MACE-MPA-0 (machine-learned potential) gives Ba<sub>2</sub>TaSnO<sub>6</sub> in #123 a compression modulus of 99 GPa.
CAM-B3LYP predicts that β-Ca<sub>3</sub>N<sub>2</sub> has a calculated energy band gap of 4.63 eV. In experiments on Ca3N2 (α, anti-bixbyite, Ia-3), the band gap is 1.55 eV.
GGA-PBEsol predicts that Y<sub>2</sub>IrCuC in #123 has a (ρλ)_ab of 20.66 10⁻¹⁶ Ω m², a bulk resistivity × MFP, c direction of 17.05 10⁻¹⁶ Ω m², a ν (Hill average) of 0.285, a polycrystalline longitudinal elastic wave velocity v<sub>l</sub> of 5.104 km s⁻¹, a transverse acoustic velocity v<sub>T</sub> in polycrystalline form of 2.800 km s⁻¹ and a Θ<sub>D</sub> (elastic) of 353.0 K.
r²SCAN predicts that Ga<sub>5</sub>AlN<sub>6</sub> in #65 has an effective mass of electrons of 0.24 m0.
MACE-MPA-0 (machine-learned potential) gives TaAu in #67 (at 10 GPa) (remark: doubtful: it relaxed to a cell whose proportions differ from the given one's by over 8%) a volume per atom of 16.9 Å³/atom.
PET-OMAD-S (machine-learned potential) predicts that TiIrBi in #216 (remark: without LO-TO splitting) has a highest phonon wavenumber at q = 0 (without LO–TO splitting) of 195 cm-1.
PET-OMat-S (machine-learned potential) predicts that cubic BaFeO<sub>3</sub> has a lowest zone-center optical phonon frequency (negative if imaginary) of 166.6 cm-1.
r²SCAN gives PbMg5Se6 in C2/m a lowest zone-center optical phonon frequency (negative if imaginary) of 66.08 cm-1.
SOGGA11 predicts that Ti<sub>3</sub>S<sub>3</sub>Se<sub>2</sub>Te in #146 (at 0.5 GPa) has a density of states within about 0.2 eV of the Fermi energy of 0.319 states/eV per atom.
r²SCAN predicts that Ti<sub>2</sub>Ga in #189 has a ρ<sub>calc</sub> of 5.577 g/cm³, an average nearest-neighbor distance of 2.752 Å, a unit-cell parameter a of 5.074 Å, a lattice constant c of 4.419 Å and a mean distance between the gallium site and the 12 closest atoms of 2.823 Å.
GGA-PBEsol predicts that IrRu<sub>3</sub> in #194 has a volume per atom of 13.5 Å³/atom.
HSE predicts that HfTiCu in #107 has a lowest zone-center optical phonon frequency (negative if imaginary) of 139.8 cm-1.
r²SCAN gives LaCuS2 in P3m1 (+1.5% shear strain between [0001] and [1-100]) a strain energy per atom of 0.347 meV per atom and a tangential stress of 0.331 GPa.
HSE gives Na<sub>3</sub>Hg<sub>2</sub>In<sub>3</sub>Te<sub>8</sub> in #81 a calculated direct band gap of 1.254 eV.
r2SCAN+D4 predicts that Cs<sub>2</sub>SeI<sub>4</sub> in #139 (remark: doubtful) has a hole effective mass (harmonic mean over directions) of 4.763 m0.
HSE gives Sr<sub>2</sub>GeN<sub>2</sub>F<sub>2</sub> in #164 a calculated energy band gap of 2.94 eV.